First-principles data

crystal, space group, method, remark, energy of mixing from SnO2 and TiO2 in the Pa-3 structure [meV/atom]
TiSnO4, P21/c, r²SCAN, doubtful: it includes the strain energy of another functional's geometry, 6.556
O8SnTi3, #148, PBEsol, doubtful: the cell and its end members may not have kept one structure, 4.161
O8Sn3Ti, #148, PBE, doubtful: it includes the strain energy of another functional's geometry, 5.062